Task: estimate the r2SCAN result for NiPtCu2 (No. 12).
Answer: net magnetization 0.0 μB per atom

Q: What does r²SCAN+U+rVV10 give for Fe2PoBr8 (No. 12)?
A: The net magnetization is 0.0 μB per atom.

Q: What does r2SCAN give for NiPd5Pt6 (Immm)?
A: The net magnetization is 0.3 μB per atom.

Task: estimate the r²SCAN+U result for Na4Y3VO8 (C2/m).
Answer: net magnetization 0.0 μB per atom

Q: What does r²SCAN+U give for K2Fe(HPO4)(H2PO4)F2 (No. 4)?
A: The net magnetization is 0.3 μB per atom.

Task: estimate the r2SCAN result for W3Mn3B4 (Amm2).
Answer: net magnetization 0.0 μB per atom

Task: estimate the r²SCAN+U result for CaFe2F10 (No. 7).
Answer: net magnetization 0.0 μB per atom

Task: estimate the r2SCAN result for Cu2IrO5 (No. 15).
Answer: net magnetization 0.0 μB per atom

Q: What does r2SCAN give for Co2GaAl (No. 123)?
A: The net magnetization is 0.0 μB per atom.

Task: estimate the r2SCAN result for Na5Ti2S6 (No. 15).
Answer: net magnetization 0.1 μB per atom

Q: What does r²SCAN+U give for VP4O12 (No. 60)?
A: The net magnetization is 0.1 μB per atom.

Task: estimate the r²SCAN+rVV10 result for Cs2CrS3 (Cmce).
Answer: net magnetization 0.3 μB per atom

Task: estimate the r2SCAN result for nickel (Ni) (No. 194).
Answer: net magnetization 0.7 μB per atom
Experimentally, Ni (Fm-3m) has a saturation moment per atom of 0.6 μB (bulk value).

Task: estimate the r²SCAN+rVV10 result for Tl2Pa3Se8 (No. 12).
Answer: net magnetization 0.1 μB per atom

Task: estimate the r2SCAN result for Ti3Zn2Ga (P4/mmm).
Answer: net magnetization 0.0 μB per atom

Task: estimate the r2SCAN result for VW2Ir9 (No. 123).
Answer: net magnetization 0.1 μB per atom